Simulation summary

crystal & space group & case & theory & remark & theoretical band gap E$_{g}$ [eV] \\
\hline
ZrNbC & P-3m1 & - & MN12-SX & - & 0.00 \\
tetragonal SrLa$_{2}$Te$_{2}$F$_{4}$ & I4/mmm, No. 139 & +2% uniaxial strain parallel to [001] & HSE06 & - & 1.37 \\
triclinic C$_{6}$H$_{8}$Al$_{2}$O$_{4}$ & P$\bar{1}$, No. 2 & +1% uniaxial strain parallel to [001] & GW (G₀W₀@HSE06) & - & 5.21 \\
Ba2Si3O8 & P21 & +1.5% biaxial strain in the (001) plane & HSEsol+SOC & - & 6.12 \\
trirutile Ta$_{2}$VO$_{6}$ & - & - & r2SCANh & not the ground state & 1.08 \\
monoclinic BaZrPbO$_{5}$ & C2/c, No. 15 & +0.5% biaxial strain parallel to (100) & HSE06 & - & 2.73 \\
FeCo5Ga2 & I4/mmm & -1% uniaxial strain along [100] & r2SCAN & - & 0.00 \\
rhombohedral W$_{2}$CoAl$_{3}$ & R$\bar{3}$m, No. 166 & +3% biaxial strain parallel to (0001) & HSE06 & - & 0.00 \\